Simulation summary

1. tetragonal TaNbC$_{2}$ (P4/mmm): DFT (r2SCAN) (remark: doubtful) mean density of states in a window of roughly ±0.4 eV centred on E$_{F}$ 0.321 states/eV per atom